Computed values

| Compound | Symmetry | System | Functional | Remark | Result |
|---|---|---|---|---|---|
| RaMoF₆ | #166 | biaxial ε_∥ = +2%, (112̄0) plane | r2SCAN | - | strain normal to the (11-20) plane -1.433 % |
| MgZrPd₂ | #65 | biaxial ε_∥ = +3%, (100) plane | PET-OMAD-S (machine-learned potential) | doubtful: it relaxed to a cell whose proportions differ from the given one's by over 8% | volume 17 Å³/atom |
| MnNi₂ | #11 | - | MEAM (force field) | - | bulk modulus 177 GPa |
| Co6Zn2CdSi3 | Cmmm | - | PBEsol | - | density of states within about 0.4 eV of the Fermi level 0.588 states/eV per atom |
| Cu₃Co₄Ni₅ | #25 | - | LDA | - | net magnetic moment 0.8 μB/atom |
| ZrMo₂Se₈ | #164 | - | r²SCAN+D3(BJ) | - | theoretical smallest direct gap 0.495 eV |
| PbCu₂SiTe₄ | #23 | with the lattice vectors of BaCu₂SiTe₄ | r2SCAN | - | onset of strong absorption (10 per μm) 1.545 eV; reflectance at 589 nm 42.23 %; refractive index at 589 nm 3.758; extinction coefficient at 589 nm 1.839; refractive index at 193 nm 1.372; extinction coefficient at 193 nm 1.804 |
| Hf₄Pt₄TlInSb₂ | #82 | - | PBEsol | doubtful | mean electron effective mass 0.73 m_e |
| C₂₇H₂₂N₂O | #2 | under an applied pressure of 2 GPa | r²SCAN+D3(BJ) | doubtful: the cell isn't fully relaxed | theoretical band gap 2.0 eV |
| Ti₂ZnGa₃ | #65 | - | PBEsol | without LO-TO splitting | highest zone-center phonon frequency 300 cm-1 |
| Ta₂V₂CrRh | #10 | - | mBEEF | - | density of states within about 0.4 eV of the Fermi level 0.750 states/eV per atom |
| SrHfPb₂O₆ | #216 | - | r2SCAN | doubtful | hole mass (harmonic mean over directions) 1.502 m_e |
| RuCo₃ | #187 | - | HSE12s | - | net magnetic moment 1.9 μB/atom |
| CeSc₂In₃ | #123 | with the lattice vectors of CeY₂In₃ | PBEsol+U+SOC | - | density of states within about 0.2 eV of the Fermi level 1.791 states/eV per atom; largest spin moment on one atom 0.754 μB; largest orbital moment on one atom, in size 0.571 μB |
| Ta₆W₅Co | #71 | - | r²SCAN+rVV10 | - | volume 16 Å³/atom |
| ZnHg2S2Se | C2 | - | PET-OMAD-S (machine-learned potential) | - | shear modulus (Hill average) 14.02 GPa; Young's modulus (Hill average) 36.12 GPa; Poisson's ratio (Hill average) 0.288; longitudinal speed of sound in a polycrystal 2.494 km/s; transverse speed of sound in a polycrystal 1.360 km/s; elastic Debye temperature 160.5 K |
| Hf₂Zr₂RuRh₃ | #1 | - | vdW-DF3-opt2 | doubtful: it includes the strain energy of another functional's geometry | formation energy -0.8 eV/atom |
| In₂GaBNP₃ | #1 | biaxial ε_∥ = -2%, (010) plane | HSE06 | - | volume 17 Å³/atom |
| PtAuSn₆ | #148 | - | HSE06 | - | volume 25 Å³/atom |
| C₄H₄I₂ZnN₂ | #74 | - | rVV10 | - | transverse speed of sound in a polycrystal 1.516 km/s; elastic Debye temperature 204.7 K |
| Ga₄As₃Sb | #115 | with the lattice vectors of In₄As₃Sb | GFN1-xTB (tight binding) | - | bulk modulus 24 GPa |
| Ni | #225 | [111] axis strained uniaxially by -1.5% | PBEsol+DMFT | - | largest lasting moment of a d shell in the paramagnet 0.313 μB; largest instantaneous moment of a d shell 1.038 μB; mass enhancement of the quasiparticles 2.217 |
| Sr5Ag | P4/mmm | - | vdW-DF3-opt2 | doubtful: it includes the strain energy of another functional's geometry | formation energy -0.1 eV/atom |
| NaCuMnSe2 | Cm | - | N12 | - | net magnetic moment 0.0 μB/atom |